DFT (r2SCAN) predicts that Ta5Nb4Ir (P4/mmm) has a ΔE$_f$ of -0.1 eV/atom.

r²SCAN+U shifted to the HSE06 gap gives Fe1 O8 P2 Zn2 (P$\bar{1}$, #2) a static index of refraction (electronic only) of 1.69, a high-frequency dielectric constant of 2.84, a refractive index n (λ = 589 nm) of 1.70, a Δn (long-wavelength limit) of 0.008, a birefringence at 589 nm of 0.008 and an Abbe number of 56.

DFT (r2SCAN) predicts that La2 O1 Sc1 Sn1 (P4/mmm, #123) has a mean interband ε″ (800–2500 nm) of 35.

r²SCAN+rVV10 shifted to the HSE06 gap predicts that Al1 Li1 P2 S6 (C2/c, #15) has a static index of refraction (electronic only) of 2.31, a high-frequency dielectric constant of 5.34, a refractive index n (λ = 589 nm) of 2.40, a Δn (long-wavelength limit) of 0.194, a birefringence at 589 nm of 0.221 and an Abbe number of 19.

r²SCAN+rVV10 predicts that Bi3 Se1 Y4 (Cmmm, #65) has an orbital-resolved DOS at E$_F$ for Y 4d (eV⁻¹ per Y atom) of 0.43, an orbital-resolved DOS at E$_F$ for Bi 6s (eV⁻¹ per Bi atom) of 0.002, an orbital-resolved DOS at E$_F$ for Bi 6p (eV⁻¹ per Bi atom) of 0.076 and an orbital-resolved DOS at E$_F$ for Se 4p (eV⁻¹ per Se atom) of 0.046.

DFT (r2SCAN) gives Ho1 Na1 S2 (R$\bar{3}$m, #166) (remark: 4f levels left out) a pressure coefficient of the band gap dE_g/dP of -45.6 meV/GPa, a calculated band gap volume deformation potential of 2.25 eV, a calculated dE_g^dir/d ln V of 1.53 eV and a bulk modulus of 49.4 GPa.

r²SCAN shifted to the HSE06 gap predicts that Cl1 Cu6 Ir1 O8 (Fm$\bar{3}$m, #225) has a direct-transition absorption coefficient α(589 nm) of 0.00 per μm and a maximum theoretical PV efficiency for a 0.5-micrometer-thick absorber (direct absorption only) of 12.6 %.

r²SCAN+U predicts that Fr2TlMo3F12 (R-3m) has a hole eff. mass (ab plane) of 3.0 m0 and a m$_h$* (∥ c) of 19 m0.